DFT results

trigonal Ir2RhCo3 (No. 156) by r²SCAN -> elastic constant C13 128.3 GPa, elastic constant C33 442.1 GPa, elastic constant C44 115.3 GPa, largest spin moment on one atom 2.091 μB, Poisson's ratio (Hill average) 0.265, longitudinal speed of sound in a polycrystal 5.566 km/s
rhombohedral ScBi3S6 (No. 148), As at the S position (As_S) (site 2 of 2), 1-in-24 replacement by HSE06 -> calculated widest gap near the Fermi level 1.093 eV, net spin moment of the cell 1 μB, largest spin moment on one atom 0.429 μB
TiIrSi (P31m), Mn substituting for Ti, 1 in 9 by SOGGA11 -> substitution energy 1.49 eV
orthorhombic InGa5P2As4 (No. 25), neutral P-on-As antisite (P_As) (site 3 of 4), 24-atom simulation cell by DD-PBE0 -> calculated widest gap near the Fermi level 1.088 eV, calculated gap between filled and empty levels 1.088 eV
orthorhombic MgHgSeTe (No. 25), neutral Te-on-Se antisite (Te_Se), 32-atom host supercell, chemical potentials taken from the elemental phases by HSE06 (remark: doubtful: it includes the strain energy of another functional's geometry) -> formation energy 0.39 eV
tetragonal ZrCuSiP (No. 129), (1 0 0) surface plane, film thickness 5.3 Å by PET-OMat-S (machine-learned potential) -> surface energy 1.77 J/m2
MoNi2Zn, (110)-oriented slab, roughly 7 Å in thickness, outermost Mo sites occupied by Ti by r²SCAN -> calculated band gap 0.00 eV
tetragonal Ti2CuH2 (No. 139) by optB88-vdW (remark: doubtful: it includes the strain energy of another functional's geometry) -> formation energy -0.33 eV/atom